freestanding HfO2 membrane with (111) faces and 5 cation layers, derived from the polar oIII polymorph (Pca2_1), polar axis [001], (1×2) surface cell of 90 Å² with 1 × (F⁻ adsorbed on the P+ surface, F substituted for O on the P− surface)
functional: one-shot HSE06 on r2SCAN+rVV10 orbitals and geometries
remark: not checked against measurements; the k-mesh can miss a band edge
IP of the P+ surface: 7.17 eV
IP on the negative side of the polarization: 7.87 eV
electron affinity χ of the positively poled surface: 2.08 eV
electron affinity of the negative polar surface: 2.79 eV
calculated bandgap energy (counting any surface states): 5.08 eV

freestanding ZrO2 membrane with (101) faces and 8 cation layers, derived from the polar oIII polymorph (Pca2_1), polar axis ∥ c, double-sided H2O adsorption at 4 per 37 Å² per face
functional: r2SCAN+rVV10
remark: not checked against measurements; it may have no barrier to the lower form; some molecules are loosely bound and turn easily; sensitive to the arrangement of H; only metastable; the k-mesh can miss a band edge
IP of the P+ surface: 3.96 eV
IP on the negative side of the polarization: 6.86 eV
electron affinity χ of the positively poled surface: 0.76 eV
electron affinity of the negative polar surface: 3.66 eV
calculated bandgap energy (counting any surface states): 3.20 eV

freestanding Hf0.5Zr0.5O2 membrane with (111) faces and 5 cation layers, derived from the polar oIII polymorph (Pca2_1), [001] polar axis, Hf and Zr on alternating atomic planes, H2O adsorbed on both surfaces at 3 per 45 Å² each
functional: one-shot HSE06 on r2SCAN+rVV10 orbitals and geometries
remark: this method missed its lab check; sensitive to the arrangement of H; the k-mesh can miss a band edge
ionization energy from the bulk VBM at the positive polar surface: 6.42 eV
ionisation potential from the bulk valence band maximum at the negatively polarised face: 8.21 eV